Computed values

formula & space group & theory & result \\
\hline
tetragonal Cs$_2$CuCdBr$_6$ & I4/mmm & r2SCAN+U+rVV10 & per-atom electron population of the occupied Cs(5p) states 6.0; VBM-referenced center of mass of the occupied Cs 5p partial DOS -6.73 eV; per-atom electron population of the occupied Cu(3d) states 9.5; VBM-referenced center of mass of the occupied Cu 3d partial DOS -3.42 eV; per-atom electron population of the occupied Cd(4d) states 10; VBM-referenced center of mass of the occupied Cd 4d partial DOS -7.73 eV \\
Y2Ag3Au2 & Cmmm & r²SCAN & per-atom electron population of the occupied Y(4d) states 2.1; mean energy of the filled yttrium 4d states measured from the Fermi level -2.85 eV; per-atom electron population of the occupied Ag(4d) states 9.8; mean energy of the filled silver 4d states measured from the Fermi level -4.94 eV; per-atom electron population of the occupied Au(5d) states 9.6; mean energy of the filled gold 5d states measured from the Fermi level -5.33 eV \\
orthorhombic AgNTe$_2$ & Cmmm & r2SCAN+rVV10 & per-atom electron population of the occupied Ag(4d) states 9.8; mean energy of the filled silver 4d states measured from the Fermi level -4.77 eV; per-atom electron population of the occupied N(2p) states 3.0; mean energy of the filled nitrogen 2p states measured from the Fermi level -6.87 eV; per-atom electron population of the occupied Te(5s) states 1.9; mean energy of the filled tellurium 5s states measured from the Fermi level -11.25 eV \\
rhombohedral Hf$_3$Ni$_8$Ga & R3m & r²SCAN & per-atom electron population of the occupied Hf(5d) states 3.2; mean energy of the filled hafnium 5d states measured from the Fermi level -2.97 eV; per-atom electron population of the occupied Ni(3d) states 8.8; mean energy of the filled nickel 3d states measured from the Fermi level -2.24 eV; per-atom electron population of the occupied Ga(4s) states 1.3; mean energy of the filled gallium 4s states measured from the Fermi level -7.26 eV \\
tetragonal LaUCd$_2$Sb$_2$O$_2$ & P4mm & r²SCAN & per-atom electron population of the occupied Sb(5p) states 4.2; mean energy of the filled antimony 5p states measured from the Fermi level -3.36 eV; per-atom electron population of the occupied O(2p) states 4.7; mean energy of the filled oxygen 2p states measured from the Fermi level -5.47 eV \\
trigonal SrPbTeO$_6$ & P-31c & r²SCAN & per-atom electron population of the occupied Pb(6s) states 0.9; VBM-referenced center of mass of the occupied Pb 6s partial DOS -6.66 eV; per-atom electron population of the occupied Pb(6p) states 0.9; VBM-referenced center of mass of the occupied Pb 6p partial DOS -3.19 eV; per-atom electron population of the occupied Te(5s) states 0.7; VBM-referenced center of mass of the occupied Te 5s partial DOS -8.95 eV \\
monoclinic Cu$_2$InF$_8$ & C2/m & r²SCAN & per-atom electron population of the occupied Cu(3d) states 8.9; mean energy of the filled copper 3d states measured from the Fermi level -3.16 eV; per-atom electron population of the occupied In(5s) states 0.4; mean energy of the filled indium 5s states measured from the Fermi level -6.04 eV; per-atom electron population of the occupied In(5p) states 0.5; mean energy of the filled indium 5p states measured from the Fermi level -4.22 eV \\
orthorhombic Sc$_2$FeIrGa$_4$ & Amm2 & r²SCAN & per-atom electron population of the occupied Ga(4s) states 1.1; mean energy of the filled gallium 4s states measured from the Fermi level -6.99 eV; per-atom electron population of the occupied Ga(4p) states 2.4; mean energy of the filled gallium 4p states measured from the Fermi level -3.31 eV \\
V5Zn2Ga2 & C2/m & r²SCAN & per-atom electron population of the occupied V(3d) states 4.0; mean energy of the filled vanadium 3d states measured from the Fermi level -1.34 eV; per-atom electron population of the occupied Zn(3d) states 9.9; mean energy of the filled zinc 3d states measured from the Fermi level -7.47 eV; per-atom electron population of the occupied Ga(4s) states 1.3; mean energy of the filled gallium 4s states measured from the Fermi level -7.07 eV \\
orthorhombic La$_5$Sn$_{11}$ & Immm & r²SCAN & per-atom electron population of the occupied Sn(5p) states 2.5; mean energy of the filled tin 5p states measured from the Fermi level -2.10 eV \\
rhombohedral CaLa$_2$Ni$_2$Pt$_7$ & R-3m & r²SCAN & per-atom electron population of the occupied Pt(5d) states 9.0; mean energy of the filled platinum 5d states measured from the Fermi level -3.54 eV \\
orthorhombic NbFe$_2$B$_4$ & Immm & r²SCAN & per-atom electron population of the occupied Nb(4d) states 4.1; mean energy of the filled niobium 4d states measured from the Fermi level -4.40 eV; per-atom electron population of the occupied Fe(3d) states 6.7; mean energy of the filled iron 3d states measured from the Fermi level -2.72 eV; per-atom electron population of the occupied B(2p) states 2.6; mean energy of the filled boron 2p states measured from the Fermi level -5.41 eV \\
Tl3USe4 & P2/c & r2SCAN+rVV10 & per-atom electron population of the occupied Tl(6s) states 1.9; VBM-referenced center of mass of the occupied Tl 6s partial DOS -4.30 eV; per-atom electron population of the occupied Tl(6p) states 1.0; per-atom electron population of the occupied U(6d) states 2.6; per-atom electron population of the occupied U(5f) states 2.8; VBM-referenced center of mass of the occupied U 5f partial DOS -0.92 eV \\
wurtz-stannite Cu$_2$HgSiSe$_4$ & - & r²SCAN & per-atom electron population of the occupied Cu(3d) states 9.8; VBM-referenced center of mass of the occupied Cu 3d partial DOS -1.82 eV; per-atom electron population of the occupied Hg(5d) states 10; VBM-referenced center of mass of the occupied Hg 5d partial DOS -7.30 eV; per-atom electron population of the occupied Si(3p) states 2.3; per-atom electron population of the occupied Se(4p) states 4.7 \\
tetragonal ScTi$_2$Rh$_3$ & P4/mmm & r²SCAN & per-atom electron population of the occupied Sc(3d) states 1.8; mean energy of the filled scandium 3d states measured from the Fermi level -2.52 eV; per-atom electron population of the occupied Ti(3d) states 2.7; mean energy of the filled titanium 3d states measured from the Fermi level -2.93 eV; per-atom electron population of the occupied Rh(4d) states 8.3; mean energy of the filled rhodium 4d states measured from the Fermi level -3.39 eV \\
Zn8TeSe7 & F-43m & r²SCAN & per-atom electron population of the occupied Se(4p) states 5.2; VBM-referenced center of mass of the occupied Se 4p partial DOS -2.65 eV \\
monoclinic Pd$_8$SnAs$_2$ & C2/m & r²SCAN & per-atom electron population of the occupied As(4s) states 1.6; mean energy of the filled arsenic 4s states measured from the Fermi level -12.15 eV; per-atom electron population of the occupied As(4p) states 3.4; mean energy of the filled arsenic 4p states measured from the Fermi level -4.98 eV \\
monoclinic RhZnGa & C2/m & r²SCAN & per-atom electron population of the occupied Ga(4p) states 2.3; mean energy of the filled gallium 4p states measured from the Fermi level -4.36 eV \\
hexagonal TiO & P-6m2 & r2SCAN+U & per-atom electron population of the occupied Ti(3d) states 2.6; mean energy of the filled titanium 3d states measured from the Fermi level -3.09 eV; per-atom electron population of the occupied O(2p) states 5.0; mean energy of the filled oxygen 2p states measured from the Fermi level -7.31 eV \\
monoclinic Ba$_2$SnTe$_2$S$_2$ & P2$_1$/m & r2SCAN+rVV10 & per-atom electron population of the occupied Ba(5p) states 6.0; VBM-referenced center of mass of the occupied Ba 5p partial DOS -12.97 eV; per-atom electron population of the occupied Sn(5s) states 1.3; VBM-referenced center of mass of the occupied Sn 5s partial DOS -8.28 eV; per-atom electron population of the occupied Sn(5p) states 2.3; per-atom electron population of the occupied Te(5s) states 1.8 \\
tetragonal BaCaBiH & P4/nmm & r2SCAN+rVV10 & per-atom electron population of the occupied Ba(5p) states 6.0; VBM-referenced center of mass of the occupied Ba 5p partial DOS -12.79 eV; per-atom electron population of the occupied Bi(6s) states 1.8; VBM-referenced center of mass of the occupied Bi 6s partial DOS -9.34 eV; per-atom electron population of the occupied Bi(6p) states 4.8; VBM-referenced center of mass of the occupied Bi 6p partial DOS -0.70 eV \\
hexagonal Ti$_4$GaCN$_2$ & P6$_3$/mmc & r²SCAN & per-atom electron population of the occupied C(2p) states 3.4; mean energy of the filled carbon 2p states measured from the Fermi level -3.57 eV; per-atom electron population of the occupied N(2p) states 4.1; mean energy of the filled nitrogen 2p states measured from the Fermi level -5.32 eV \\
orthorhombic Sc$_2$As & Pnma & r²SCAN & per-atom electron population of the occupied Sc(3d) states 2.0; mean energy of the filled scandium 3d states measured from the Fermi level -1.72 eV; per-atom electron population of the occupied As(4s) states 1.6; mean energy of the filled arsenic 4s states measured from the Fermi level -11.69 eV; per-atom electron population of the occupied As(4p) states 4.1; mean energy of the filled arsenic 4p states measured from the Fermi level -3.76 eV \\
orthorhombic CaPd$_6$Ag$_5$ & Immm & r²SCAN & per-atom electron population of the occupied Pd(4d) states 9.5; mean energy of the filled palladium 4d states measured from the Fermi level -2.01 eV; per-atom electron population of the occupied Ag(4d) states 9.8; mean energy of the filled silver 4d states measured from the Fermi level -4.33 eV \\
monoclinic Eu$_3$Ga$_2$As$_4$ & C2/c & r2SCAN+rVV10 & per-atom electron population of the occupied As(4s) states 1.4; mean energy of the filled arsenic 4s states measured from the Fermi level -11.37 eV; per-atom electron population of the occupied As(4p) states 3.7; mean energy of the filled arsenic 4p states measured from the Fermi level -3.19 eV \\
orthorhombic ScIrAl & Pnma & r²SCAN & per-atom electron population of the occupied Sc(3d) states 1.8; mean energy of the filled scandium 3d states measured from the Fermi level -2.41 eV; per-atom electron population of the occupied Ir(5d) states 8.2; mean energy of the filled iridium 5d states measured from the Fermi level -2.92 eV; per-atom electron population of the occupied Al(3p) states 2.3; mean energy of the filled aluminum 3p states measured from the Fermi level -3.48 eV \\
monoclinic La$_6$CoAu$_2$N & P2$_1$/c & r²SCAN & per-atom electron population of the occupied La(5d) states 2.1; mean energy of the filled lanthanum 5d states measured from the Fermi level -1.73 eV; per-atom electron population of the occupied La(4f) states 0.2; mean energy of the filled lanthanum 4f states measured from the Fermi level -1.65 eV; per-atom electron population of the occupied Co(3d) states 8.0; mean energy of the filled cobalt 3d states measured from the Fermi level -1.60 eV \\
rhombohedral Ca$_3$Y$_3$MgS$_8$ & R-3m & r²SCAN & per-atom electron population of the occupied Y(4d) states 1.9; per-atom electron population of the occupied S(3p) states 5.1; mean energy of the filled sulfur 3p states measured from the Fermi level -4.29 eV \\
monoclinic Sr$_2$YAg$_5$S$_6$ & C2/m & r²SCAN & per-atom electron population of the occupied Ag(4d) states 9.8; VBM-referenced center of mass of the occupied Ag 4d partial DOS -3.57 eV; per-atom electron population of the occupied Y(4d) states 1.8; per-atom electron population of the occupied S(3p) states 5.1; VBM-referenced center of mass of the occupied S 3p partial DOS -2.68 eV \\
WNi2Rh & Pnma & r²SCAN & per-atom electron population of the occupied W(5d) states 4.9; mean energy of the filled tungsten 5d states measured from the Fermi level -3.53 eV; per-atom electron population of the occupied Ni(3d) states 8.8; mean energy of the filled nickel 3d states measured from the Fermi level -2.26 eV; per-atom electron population of the occupied Rh(4d) states 8.3; mean energy of the filled rhodium 4d states measured from the Fermi level -3.48 eV \\
tetragonal SrPdAuIn$_2$ & P4/nmm & r²SCAN & per-atom electron population of the occupied In(5p) states 2.3; mean energy of the filled indium 5p states measured from the Fermi level -2.67 eV \\
orthorhombic (NF$_4$)(BF$_4$) & Pbcm & r2SCAN+rVV10 & per-atom electron population of the occupied B(2p) states 0.8; VBM-referenced center of mass of the occupied B 2p partial DOS -3.81 eV; per-atom electron population of the occupied N(2p) states 1.6; VBM-referenced center of mass of the occupied N 2p partial DOS -11.60 eV; per-atom electron population of the occupied F(2p) states 5.2; VBM-referenced center of mass of the occupied F 2p partial DOS -3.66 eV \\